Calculated properties

* monoclinic VMoGe4 (P21/m, No. 11), -1% uniaxial strain along [100]: PBEsol mean density of states in a window of roughly ±0.4 eV centred on EF 0.431 states/eV per atom, E_strain 1.142 meV atom⁻¹, uniaxial stress (+ tensile, − compressive) -2.252 GPa
* monoclinic TiSi2O6 (C2, No. 5), +1% biaxial strain in the (100) plane: rigid-ion Morse (force field) volume per atom 15 Å3/atom